NaOH·3H2O (Cmc2_1) by r2SCAN+rVV10 → calculated density 1.76 g/cm3, energy above the lowest-energy combination of other phases 19 meV atom⁻¹, E_coh per atom 3.58 eV per atom